Formula, Symmetry, Case, Functional, Result, observed
In3GaTe4, I422, -0.8% uniaxial strain along [001], GGA-PBEsol, length of lattice vector a 8.210 angstrom; cell length c 6.965 angstrom; crystallographic density D_x 6.540 g/cm^3; mean NN distance 2.984 angstrom; shortest Ga–neighbor distance in the first coordination shell 3.452 angstrom; longest Ga bond length in the first coordination shell 3.482 angstrom, -
AgMgP, "Pnma, No. 62", -, GGA-PBE, length of lattice vector a 6.846 angstrom; cell length b 3.993 angstrom; cell length c 7.785 angstrom; crystallographic density D_x 5.092 g/cm^3; mean NN distance 2.574 angstrom; shortest P–neighbor distance in the first coordination shell 2.531 angstrom, -
chalcopyrite magnesium silicon nitride, "I-42d, No. 122", under 5 GPa pressure, GGA-PBE, length of lattice vector a 4.594 angstrom; cell length c 7.959 angstrom; crystallographic density D_x 3.179 g/cm^3; mean NN distance 1.834 angstrom; shortest Si–neighbor distance in the first coordination shell 1.751 angstrom; longest Si bond length in the first coordination shell 1.751 angstrom, "MgSiN2 (Pna21) at ambient pressure: density = 3140 kg/m³ (ceramic, 300 K)"
ordered Hg0.5Zn0.5S, "P3m1, No. 156", under biaxial strain of -2.4% in the (0001) plane, GGA-PBEsol, length of lattice vector a 3.853 angstrom; cell length c 6.697 angstrom; crystallographic density D_x 6.364 g/cm^3; mean NN distance 2.357 angstrom; shortest S–neighbor distance in the first coordination shell 2.298 angstrom; longest S bond length in the first coordination shell 2.513 angstrom, -